Relaxed structures from a DFT study of a Ga vacancy near the interface of SiO2 on GaN(1-100)

They can include metastable forms and reference structures, such as a clean host or a free molecule. Learned potentials proposed many of the starting structures, and made any amorphous part.

A periodic cell (Ga79H4N80O70Si35, charge +3), relaxed in r2SCAN:
268
Lattice="12.7344 0 0 0 10.3688 0 -0.7418 0.9081 25.2844" pbc="T T T"
N 10.869 4.688 0.361
Ga 10.901 2.719 0.544
Ga 1.406 2.783 0.635
N 1.419 4.736 0.588
N 4.568 4.833 0.634
Ga 10.936 7.936 0.615
Ga 1.397 8.035 0.578
N 10.844 9.881 0.624
N 1.468 10.017 0.58
N 7.71 4.607 0.693
Ga 7.735 8.017 0.731
Ga 4.588 2.874 0.785
Ga 4.536 8.058 0.805
N 4.617 10.005 0.826
Ga 7.732 2.696 0.924
N 7.692 9.974 0.901
Ga 12.483 5.421 1.317
Ga 12.521 0.22 1.449
N 12.51 2.162 1.516
Ga 9.346 5.345 1.514
Ga 6.163 5.42 1.637
Ga 2.951 5.463 1.578
N 9.345 7.297 1.614
N 12.549 7.369 1.552
Ga 9.353 0.208 1.7
Ga 2.977 0.274 1.673
N 2.975 2.227 1.673
N 9.404 2.151 1.707
N 2.91 7.404 1.679
N 6.155 7.363 1.688
Ga 6.138 0.264 1.828
N 6.111 2.202 1.831
N 12.498 4.763 3.147
Ga 12.507 2.804 3.336
N 12.529 9.948 3.345
N 9.364 4.765 3.427
Ga 12.534 7.997 3.383
Ga 2.953 2.838 3.49
Ga 9.38 2.806 3.502
N 2.929 4.8 3.46
N 6.151 4.803 3.502
Ga 2.934 8.012 3.498
Ga 6.155 8.001 3.526
Ga 9.357 7.965 3.453
N 9.35 9.916 3.512
N 2.965 9.967 3.492
Ga 6.149 2.855 3.605
N 6.151 9.949 3.611
Ga 1.248 5.417 4.226
Ga 11.026 5.407 4.209
Ga 1.344 0.224 4.341
N 1.34 2.174 4.348
Ga 4.532 0.239 4.447
Ga 7.777 0.233 4.439
Ga 10.973 0.195 4.35
N 10.976 2.143 4.371
N 4.531 2.195 4.45
N 7.78 2.194 4.446
Ga 7.781 5.429 4.376
Ga 4.506 5.456 4.409
N 10.966 7.344 4.378
N 1.342 7.353 4.414
N 4.537 7.394 4.43
N 7.769 7.37 4.422
N 0.554 4.611 5.908
N 11.625 4.618 5.929
Ga 11.026 2.747 6.198
Ga 1.27 2.775 6.186
N 4.704 4.749 6.16
N 7.816 4.789 6.234
Ga 1.388 7.991 6.243
Ga 7.759 8.042 6.245
Ga 10.971 7.998 6.212
N 10.957 9.943 6.213
N 1.371 9.965 6.203
Ga 7.785 2.824 6.266
Ga 4.545 2.863 6.273
Ga 4.555 8.004 6.279
N 4.553 9.985 6.28
N 7.777 9.984 6.278
N 2.909 2.242 7.12
N 12.52 2.1 7.209
N 6.173 2.207 7.166
N 9.406 2.237 7.166
Ga 6.138 5.447 7.162
N 6.172 7.393 7.177
N 9.382 7.392 7.175
N 2.96 7.564 7.239
Ga -0.204 10.541 7.185
Ga 2.94 10.617 7.157
Ga 6.162 10.62 7.167
Ga 9.39 10.622 7.154
Ga 9.141 5.533 7.336
N -0.192 7.448 7.255
Ga -0.164 5.573 7.372
Ga -0.218 2.817 9.006
Ga 9.367 2.83 9.03
Ga 2.961 2.875 8.956
Ga 6.181 2.854 8.997
N 6.197 4.814 9.001
N 9.382 4.792 9.042
Ga 6.162 8.037 9.024
Ga 9.397 8.061 9.033
N -0.194 9.979 9.037
N 2.963 9.998 9.006
N 6.162 9.982 8.99
N 9.373 10.003 8.992
N -0.205 4.79 9.081
Ga 2.968 8.027 9.1
Ga -0.165 8.058 9.134
N 2.971 4.782 9.152
N 1.386 2.192 9.879
N 4.571 2.203 9.854
Ga 4.585 5.477 9.876
N 7.786 7.377 9.876
Ga 4.571 10.614 9.912
Ga 7.752 10.644 9.89
N 7.758 2.232 9.953
N 10.941 2.219 9.972
Ga 7.764 5.428 9.998
Ga 10.943 5.437 10.033
Ga 1.397 5.485 9.974
N 4.575 7.417 10.002
N 10.964 7.384 9.988
Ga 1.389 10.604 9.969
Ga 10.954 10.632 9.951
N 1.413 7.423 10.128
Ga 1.385 2.884 11.666
Ga 4.563 2.861 11.666
N 4.577 4.82 11.694
Ga 7.787 8.055 11.677
N 4.546 9.977 11.738
N 7.738 9.998 11.683
Ga 7.726 2.845 11.832
Ga 10.948 2.863 11.822
N 1.37 4.843 11.777
N 7.798 4.789 11.824
Ga 10.966 8.022 11.827
N 1.401 9.95 11.8
N 10.957 9.969 11.757
N 10.914 4.809 11.852
Ga 4.588 8.039 11.879
Ga 1.424 8.025 12.083
N 2.966 2.236 12.532
N -0.15 2.163 12.63
N 6.261 7.352 12.634
Ga 9.333 10.602 12.631
N 6.096 2.158 12.716
N 9.342 2.164 12.668
Ga 3.003 5.428 12.694
Ga 6.166 5.406 12.685
N 9.325 7.437 12.682
Ga -0.203 10.568 12.737
Ga 2.984 10.643 12.707
Ga 6.158 10.567 12.685
Ga -0.215 5.388 12.818
Ga 9.349 5.46 12.858
N -0.235 7.337 12.945
N 3.107 7.383 13.124
H 9.36 2.441 13.654
Si 2.908 2.864 14.192
O 5.957 4.42 14.188
O 2.902 4.45 14.182
O 6.09 9.557 14.198
O 9.152 9.794 14.218
H 2.964 10.251 14.207
Si 0.047 2.756 14.281
Si 5.763 2.838 14.339
O -0.164 4.341 14.296
Si 6.375 7.986 14.293
Si 9.218 8.2 14.299
O -0.191 9.624 14.297
O 9.466 5.015 14.605
Si 12.161 8.091 14.566
O 1.524 2.279 14.79
O 4.286 2.333 14.829
Si 3.627 7.492 14.922
O 7.829 7.612 14.92
O 5.207 7.099 14.97
O 10.611 7.776 14.968
O 11.648 1.909 15.052
O 6.709 2.156 15.408
O 3.664 8.955 15.672
O 0.172 7.383 15.792
O 2.842 6.458 15.866
Si 9.365 4.694 16.186
O 7.901 4.126 16.528
Si 11.367 2.267 16.61
O 10.385 3.518 16.604
Si 7.284 2.679 16.83
O 8.259 1.449 17.117
O 0.045 2.696 17.249
O 9.634 5.881 17.237
Si 3.884 9.208 17.298
O 10.782 1.003 17.415
Si 0.094 7.606 17.418
Si 2.783 6.433 17.509
O 0.385 9.191 17.583
O 2.774 10.33 17.651
O 1.247 6.612 17.974
O 3.63 7.744 17.956
O 5.278 9.67 17.997
O 6.294 2.913 18.062
Si 9.357 1.041 18.19
O 3.428 5.121 18.185
O 11.471 7.31 18.216
Si 1.422 10.019 18.492
Si 10.115 6.534 18.632
Si 0.423 2.525 18.814
O 9.027 9.983 18.783
O 0.813 0.992 19.102
O 1.616 3.514 19.119
O 8.916 7.477 19.15
O 9.384 2.202 19.321
O 4.122 2.776 19.328
Si 3.099 4.016 19.34
Si 5.707 2.545 19.514
Si 5.623 9.847 19.606
O 11.911 2.947 19.728
O 1.819 9.018 19.674
Si 8.536 8.876 19.834
O 6.026 1.016 19.88
O 10.43 5.569 19.917
O 6.925 8.969 20.04
Si 10.575 2.375 20.409
O 4.306 9.524 20.518
O 6.325 3.44 20.727
O 3.176 4.618 20.831
Si 2.907 8.747 20.814
O 10.9 0.893 20.943
O 3.254 7.189 20.868
O 8.147 5.316 21.145
O 5.478 5.871 21.241
O 9.405 9.081 21.208
Si 9.745 5.05 21.295
O 10.062 3.469 21.477
Si 6.666 4.798 21.523
Si 3.873 5.877 21.512
O 12.044 8.951 21.761
Si 10.703 9.888 21.764
O 2.058 9.109 22.142
O 10.317 5.75 22.681
Si 0.571 9.255 22.761
O 3.48 5.804 23.102
O 0.307 10.839 23.101
O 6.68 4.689 23.163
O 10.521 10.396 23.291
O 2.633 0.86 23.829
O 8.197 11.014 23.819
O 8.242 6.654 23.944
O 5.421 11.041 23.885
Si 9.85 6.464 24.052
O 0.544 8.392 24.137
Si 1.099 1.267 24.226
Si 6.884 5.867 24.234
O 5.62 6.852 24.162
Si 9.739 1.018 24.251
O 10.068 2.584 24.331
O 0.801 2.831 24.332
Si 4.024 6.629 24.359
O 10.448 7.91 24.351
Si 6.848 1.155 24.527
Si 4.026 1.283 24.484
O 4.079 2.879 24.54
O 3.445 8.103 24.531
H 7.039 8.723 24.484
O 6.934 2.73 24.652
H 0.769 5.962 24.902

A periodic cell (Ga79H4N80O70Si35, charge +4, net moment 1 μB), relaxed in r2SCAN:
268
Lattice="12.7344 0 0 0 10.3688 0 -0.7418 0.9081 25.2844" pbc="T T T"
N 10.887 4.668 0.391
Ga 10.908 2.703 0.555
Ga 1.413 2.772 0.635
N 1.403 4.732 0.616
N 4.599 4.811 0.598
Ga 10.939 7.927 0.611
Ga 1.401 8.035 0.57
Ga 7.762 8.008 0.648
N 10.867 9.871 0.637
N 1.474 10.013 0.587
N 7.729 4.593 0.676
Ga 4.614 2.859 0.761
Ga 4.569 8.054 0.766
N 4.636 9.998 0.815
Ga 7.747 2.685 0.907
N 7.714 9.969 0.889
Ga 12.456 5.42 1.33
Ga 12.53 0.224 1.44
Ga 9.345 5.348 1.504
Ga 3.006 5.475 1.464
Ga 2.997 0.27 1.639
N 12.527 2.171 1.556
Ga 6.196 5.411 1.592
N 9.356 7.296 1.615
N 12.563 7.354 1.589
Ga 9.36 0.198 1.693
N 9.418 2.141 1.716
N 2.99 2.219 1.662
N 2.928 7.4 1.672
N 6.175 7.353 1.658
Ga 6.167 0.256 1.802
N 6.126 2.191 1.817
N 12.493 4.763 3.309
Ga 12.499 2.793 3.371
N 2.992 4.786 3.393
N 9.365 4.77 3.415
Ga 9.356 7.968 3.43
Ga 12.495 8.019 3.389
N 12.532 9.964 3.37
Ga 2.993 2.822 3.46
Ga 9.377 2.815 3.493
N 6.17 4.796 3.468
Ga 2.971 8.041 3.462
Ga 6.215 7.999 3.454
N 9.363 9.922 3.52
N 2.98 9.975 3.485
Ga 6.174 2.842 3.574
N 6.163 9.937 3.602
Ga 1.357 5.534 3.903
Ga 1.361 0.175 4.335
Ga 4.564 5.444 4.332
Ga 10.947 5.428 4.32
Ga 4.558 0.248 4.415
Ga 7.787 0.229 4.439
Ga 10.961 0.227 4.365
N 1.367 2.191 4.365
N 4.547 2.188 4.442
N 7.787 2.186 4.448
N 10.976 2.184 4.411
Ga 7.784 5.417 4.367
N 1.374 7.35 4.422
N 4.548 7.378 4.406
N 7.774 7.364 4.426
N 10.965 7.368 4.396
N 4.778 4.719 6.107
Ga 4.821 8.085 6.118
Ga 1.371 2.445 6.212
Ga 10.94 2.813 6.228
N 7.783 4.788 6.225
N 10.975 4.782 6.2
Ga 10.924 8.039 6.214
N 1.397 9.9 6.236
N 10.956 9.977 6.226
Ga 4.583 2.8 6.252
Ga 7.782 2.828 6.264
Ga 1.336 7.918 6.255
Ga 7.812 8.025 6.251
N 4.566 9.954 6.271
N 7.774 9.968 6.279
N 2.976 2.18 7.142
Ga 6.193 0.26 7.193
N -0.209 2.188 7.179
N 6.176 2.203 7.173
N 9.372 2.211 7.195
Ga 6.214 5.442 7.182
Ga 9.326 5.43 7.179
N 6.172 7.388 7.205
N 9.381 7.377 7.182
N 12.507 7.407 7.247
Ga 2.982 10.534 7.2
Ga 12.514 10.542 7.197
Ga 9.367 10.624 7.184
Ga 12.225 5.551 7.371
N 2.562 5.672 7.649
N 2.696 6.95 7.557
N 2.922 5.027 8.807
Ga 2.942 2.889 8.937
Ga -0.236 2.828 9.034
Ga 9.338 2.848 9.05
Ga 6.167 2.863 9.011
N 6.159 4.824 8.998
N 9.35 4.805 9.012
Ga 9.37 8.043 9.029
N 2.955 9.95 9.016
N -0.203 10.002 9.032
N 6.143 10.011 9.004
N 9.357 9.994 9.008
N -0.237 4.797 9.054
Ga 6.162 8.076 9.061
Ga -0.197 8.077 9.155
Ga 2.959 8.037 9.274
N 4.527 2.256 9.844
N 1.391 2.232 9.862
Ga 4.614 5.541 9.916
N 7.766 7.386 9.886
Ga 4.554 10.638 9.947
Ga 7.745 10.655 9.92
N 7.734 2.241 9.964
N 10.928 2.223 9.971
Ga 7.766 5.435 9.981
Ga 1.256 5.543 10.043
N 10.946 7.385 9.994
Ga 1.385 10.613 9.994
Ga 10.928 10.633 9.971
Ga 10.866 5.436 10.056
N 4.592 7.454 10.051
N 1.361 7.442 10.175
Ga 1.38 2.881 11.689
Ga 4.542 2.876 11.689
N 4.529 4.835 11.662
Ga 7.776 8.06 11.699
N 4.529 10.006 11.75
N 7.723 10.004 11.701
Ga 10.936 2.865 11.842
N 1.364 4.84 11.761
N 7.777 4.802 11.813
N 1.387 9.97 11.799
N 10.946 9.973 11.767
Ga 7.707 2.861 11.852
N 10.898 4.811 11.859
Ga 10.952 8.027 11.852
Ga 4.587 8.081 11.953
Ga 1.408 8.067 12.178
N 2.954 2.25 12.542
N -0.161 2.169 12.633
N 6.253 7.355 12.648
N 6.078 2.172 12.716
N 9.327 2.171 12.674
Ga 6.138 5.409 12.682
Ga 2.989 5.452 12.71
N 9.314 7.439 12.696
Ga 6.141 10.582 12.712
Ga 9.319 10.608 12.652
Ga -0.231 5.39 12.839
Ga -0.212 10.576 12.758
Ga 2.968 10.653 12.779
Ga 9.319 5.461 12.881
N -0.252 7.333 12.964
N 3.093 7.399 13.151
H 9.348 2.452 13.659
Si 2.898 2.879 14.206
O 5.953 4.431 14.182
O 2.879 4.465 14.18
O 6.074 9.548 14.206
O 9.144 9.796 14.233
H 2.904 10.271 14.241
Si 0.035 2.758 14.297
O -0.181 4.343 14.302
Si 6.367 7.98 14.316
Si 9.208 8.203 14.322
O -0.193 9.613 14.301
Si 5.759 2.854 14.351
O 9.453 4.999 14.613
Si 12.149 8.087 14.598
O 1.514 2.291 14.795
O 4.28 2.358 14.836
O 7.822 7.611 14.938
O 11.637 1.895 15.045
O 5.204 7.073 14.969
Si 3.631 7.492 14.978
O 10.599 7.776 14.988
O 6.714 2.148 15.393
O 3.696 8.936 15.726
O 0.167 7.364 15.805
O 2.84 6.444 15.895
Si 9.354 4.673 16.2
O 7.892 4.104 16.544
Si 11.353 2.239 16.612
O 10.374 3.49 16.599
Si 7.281 2.651 16.832
O 8.252 1.417 17.115
O 0.033 2.665 17.246
O 9.637 5.86 17.244
Si 3.897 9.18 17.347
O 10.769 0.969 17.406
Si 0.099 7.586 17.438
Si 2.783 6.41 17.542
O 0.406 9.168 17.586
O 2.795 10.31 17.698
O 1.241 6.582 17.992
O 3.626 7.715 18.001
O 5.298 9.631 18.037
O 6.277 2.864 18.053
Si 9.348 1.009 18.192
O 3.432 5.088 18.193
O 11.468 7.303 18.224
Si 1.428 9.997 18.514
Si 10.119 6.516 18.639
Si 0.417 2.499 18.812
O 9.02 9.956 18.798
O 0.799 0.967 19.108
O 1.615 3.483 19.11
O 8.917 7.45 19.167
O 9.386 2.17 19.322
O 4.122 2.738 19.341
Si 3.099 3.976 19.34
Si 5.708 2.511 19.516
Si 5.633 9.818 19.643
O 11.907 2.925 19.728
O 1.805 9.002 19.705
O 6.035 0.99 19.909
O 10.446 5.548 19.921
Si 8.541 8.849 19.855
O 6.935 8.943 20.086
Si 10.575 2.349 20.41
O 4.309 9.498 20.549
O 6.344 3.423 20.709
O 3.176 4.583 20.83
Si 2.906 8.721 20.828
O 3.25 7.16 20.857
O 10.904 0.875 20.968
O 8.164 5.307 21.154
O 5.486 5.85 21.217
O 9.422 9.053 21.225
Si 9.76 5.025 21.294
O 10.062 3.443 21.481
Si 6.677 4.782 21.502
Si 3.88 5.849 21.484
O 12.06 8.923 21.771
Si 10.721 9.861 21.772
O 2.08 9.067 22.174
O 10.35 5.715 22.689
Si 0.588 9.221 22.769
O 6.683 4.674 23.146
O 3.499 5.776 23.082
O 0.321 10.813 23.105
O 10.55 10.355 23.314
O 8.234 11.019 23.813
O 2.644 11.221 23.833
O 8.278 6.619 23.948
O 5.447 11.039 23.879
Si 9.881 6.44 24.048
Si 9.773 1.004 24.245
Si 1.107 1.256 24.212
Si 6.906 5.849 24.207
O 5.646 6.841 24.153
O 0.542 8.371 24.158
O 0.8 2.818 24.34
Si 4.054 6.613 24.315
O 10.132 2.565 24.35
O 10.494 7.868 24.384
H 7.079 8.721 24.43
Si 6.881 1.154 24.511
Si 4.048 1.279 24.461
O 4.093 2.873 24.519
O 3.447 8.07 24.528
O 6.974 2.726 24.641
H 0.696 5.965 24.926

A periodic cell (Ga79H4N80O70Si35, charge +4, net moment 1 μB), relaxed in r2SCAN:
268
Lattice="12.7344 0 0 0 10.3688 0 -0.7418 0.9081 25.2844" pbc="T T T"
N 10.886 4.693 0.389
Ga 10.906 2.73 0.559
Ga 1.411 2.8 0.632
N 1.4 4.76 0.603
N 4.604 4.846 0.594
Ga 7.769 8.037 0.632
Ga 10.938 7.954 0.591
Ga 1.402 8.066 0.558
N 10.864 9.899 0.633
N 1.475 10.044 0.581
N 7.728 4.623 0.68
Ga 4.579 8.086 0.748
Ga 4.612 2.895 0.762
N 4.636 10.031 0.807
Ga 7.742 2.716 0.92
N 7.712 9.999 0.884
Ga 12.455 5.448 1.321
Ga 12.529 0.254 1.434
Ga 3.002 5.511 1.44
Ga 9.345 5.378 1.502
Ga 2.999 0.304 1.634
N 12.527 2.2 1.558
Ga 6.199 5.449 1.59
N 9.362 7.324 1.604
N 2.934 7.436 1.645
N 6.19 7.389 1.641
N 12.559 7.382 1.565
Ga 9.358 0.225 1.69
N 9.415 2.168 1.718
N 2.987 2.253 1.663
Ga 6.165 0.291 1.799
N 6.116 2.227 1.827
N 12.493 4.785 3.304
Ga 12.498 2.815 3.376
N 2.992 4.82 3.369
N 9.356 4.796 3.415
Ga 6.224 8.05 3.443
Ga 9.36 7.993 3.421
Ga 12.493 8.05 3.36
Ga 2.989 8.084 3.432
N 12.531 9.995 3.362
Ga 9.372 2.841 3.497
Ga 2.985 2.856 3.462
N 6.163 4.821 3.483
N 9.362 9.947 3.516
N 2.988 10.021 3.481
Ga 6.162 2.868 3.59
N 6.16 9.99 3.6
Ga 1.357 5.57 3.882
Ga 4.568 5.52 4.249
Ga 1.362 0.199 4.331
Ga 10.944 5.448 4.313
N 4.59 7.428 4.338
Ga 10.961 0.244 4.361
Ga 4.559 0.284 4.444
Ga 7.787 0.26 4.436
N 1.365 2.22 4.381
N 7.78 2.217 4.45
N 10.971 2.202 4.41
Ga 7.779 5.456 4.369
N 1.365 7.396 4.35
N 7.783 7.398 4.413
N 10.973 7.386 4.381
N 4.529 2.261 4.484
Ga 1.358 2.449 6.235
Ga 10.922 2.817 6.229
N 7.716 4.811 6.225
N 10.943 4.787 6.191
Ga 1.352 7.914 6.191
Ga 4.717 8.018 6.162
Ga 10.938 8.037 6.202
Ga 7.81 8.058 6.241
N 1.398 9.896 6.229
N 10.953 9.976 6.221
Ga 7.75 2.849 6.266
Ga 4.494 2.896 6.289
N 4.392 4.995 6.28
N 4.555 9.942 6.269
N 7.763 10.004 6.274
N 3.171 5.63 6.567
N 3.136 6.891 6.725
Ga 6.158 0.276 7.169
Ga 9.36 0.261 7.178
N 2.948 2.172 7.189
N 9.347 2.219 7.191
N 12.504 2.176 7.181
N 6.114 2.259 7.157
Ga 9.294 5.435 7.171
Ga 6.185 5.508 7.2
N -0.172 7.372 7.225
N 6.212 7.427 7.184
N 9.393 7.382 7.165
Ga 2.984 10.526 7.196
Ga 12.513 10.53 7.192
Ga 12.204 5.53 7.366
Ga -0.238 2.804 9.037
Ga 2.95 2.797 9.032
Ga 9.335 2.842 9.048
Ga 6.161 2.854 9.015
N -0.228 4.772 9.038
N 6.161 4.815 8.991
N 9.35 4.798 9.004
Ga 9.375 8.029 9.017
Ga 6.174 8.065 9.034
N -0.21 9.965 9.021
N 2.956 9.957 9.031
N 6.15 10.001 8.986
N 9.356 9.981 8.998
Ga -0.182 8.04 9.133
N 2.953 4.724 9.225
Ga 2.961 8.129 9.485
N 1.354 2.163 9.898
N 4.567 2.186 9.889
Ga 4.596 5.454 9.929
N 7.769 7.37 9.88
Ga 7.747 10.64 9.91
N 7.733 2.226 9.961
N 10.92 2.201 9.968
Ga 7.767 5.419 9.979
Ga 10.881 5.415 10.046
Ga 1.34 5.458 9.987
N 4.59 7.395 10.016
N 10.957 7.363 9.978
Ga 1.349 10.589 10.008
Ga 4.593 10.615 9.964
Ga 10.925 10.61 9.962
N 1.372 7.389 10.133
Ga 4.551 2.84 11.715
Ga 1.367 2.859 11.703
N 4.556 4.802 11.715
Ga 7.783 8.037 11.69
N 7.721 9.98 11.692
Ga 10.933 2.837 11.838
N 1.344 4.822 11.77
N 7.78 4.775 11.812
N 10.897 4.783 11.849
Ga 10.956 8.001 11.838
N 1.386 9.918 11.804
N 10.947 9.947 11.76
N 4.531 9.95 11.755
Ga 7.706 2.833 11.852
Ga 4.599 8.031 11.975
Ga 1.402 8.026 12.215
N 2.949 2.216 12.548
N -0.171 2.135 12.644
N 6.266 7.322 12.649
Ga 9.319 10.581 12.644
N 6.086 2.134 12.737
N 9.325 2.143 12.673
Ga 2.978 5.404 12.717
Ga 6.157 5.375 12.708
N 9.32 7.414 12.689
Ga 6.146 10.548 12.717
Ga -0.233 5.354 12.833
Ga -0.216 10.546 12.759
Ga 2.966 10.618 12.778
Ga 9.326 5.434 12.873
N -0.259 7.301 12.965
N 3.095 7.359 13.157
H 9.348 2.421 13.66
Si 2.89 2.842 14.215
O 2.871 4.428 14.196
O 5.97 4.391 14.206
O 6.077 9.516 14.211
O 9.142 9.767 14.224
H 2.904 10.232 14.239
Si 0.024 2.728 14.305
O -0.194 4.312 14.304
Si 6.375 7.95 14.319
Si 9.212 8.175 14.315
O -0.189 9.581 14.301
Si 5.759 2.815 14.37
O 9.458 4.989 14.61
Si 12.148 8.057 14.599
O 1.504 2.256 14.801
O 4.274 2.323 14.841
O 7.83 7.579 14.935
O 5.211 7.038 14.965
Si 3.638 7.459 14.987
O 10.598 7.751 14.99
O 11.629 1.869 15.063
O 6.696 2.108 15.427
O 3.709 8.906 15.726
O 0.17 7.335 15.802
O 2.848 6.415 15.905
Si 9.353 4.663 16.197
O 7.89 4.087 16.526
Si 11.353 2.233 16.626
O 10.374 3.485 16.604
Si 7.284 2.639 16.846
O 8.264 1.412 17.125
O 9.622 5.851 17.246
O 0.034 2.67 17.251
Si 3.902 9.162 17.348
O 10.778 0.968 17.434
Si 0.102 7.565 17.435
Si 2.788 6.392 17.553
O 0.408 9.148 17.575
O 2.795 10.291 17.687
O 1.245 6.565 17.996
O 3.632 7.699 18.005
O 5.301 9.62 18.037
O 6.298 2.869 18.078
Si 9.353 1.011 18.212
O 3.438 5.073 18.206
O 11.469 7.284 18.215
Si 1.427 9.981 18.503
Si 10.116 6.507 18.637
Si 0.42 2.488 18.815
O 9.019 9.961 18.82
O 0.795 0.951 19.094
O 1.627 3.459 19.121
O 8.925 7.452 19.17
O 9.385 2.183 19.331
O 4.135 2.73 19.36
Si 3.106 3.963 19.355
Si 5.721 2.504 19.535
Si 5.637 9.81 19.645
O 11.915 2.918 19.736
O 1.806 8.989 19.695
O 6.046 0.979 19.911
O 10.444 5.541 19.919
Si 8.542 8.844 19.867
O 6.934 8.929 20.091
Si 10.578 2.353 20.417
O 4.308 9.496 20.544
O 6.35 3.41 20.736
O 3.172 4.58 20.842
Si 2.904 8.722 20.825
O 3.246 7.161 20.864
O 10.893 0.875 20.965
O 8.164 5.305 21.157
O 5.484 5.845 21.206
O 9.419 9.047 21.24
Si 9.761 5.027 21.297
O 10.07 3.447 21.49
Si 6.678 4.783 21.508
Si 3.881 5.85 21.486
O 12.059 8.938 21.774
Si 10.714 9.867 21.78
O 2.079 9.09 22.164
O 10.351 5.726 22.687
Si 0.59 9.245 22.764
O 3.509 5.786 23.086
O 0.322 10.837 23.1
O 6.678 4.694 23.152
O 10.546 10.377 23.318
O 2.645 0.886 23.825
O 8.233 11.065 23.805
O 8.279 6.634 23.942
O 5.447 11.078 23.872
Si 9.882 6.458 24.042
O 5.654 6.872 24.146
O 0.547 8.394 24.15
Si 9.773 1.036 24.243
Si 1.107 1.284 24.206
Si 6.906 5.871 24.208
O 0.797 2.847 24.336
Si 4.062 6.641 24.308
O 10.138 2.595 24.351
O 10.493 7.889 24.366
H 7.11 8.76 24.413
Si 6.88 1.191 24.51
Si 4.048 1.315 24.456
O 4.089 2.908 24.52
O 3.457 8.099 24.508
O 6.966 2.762 24.652
H 0.687 5.99 24.912
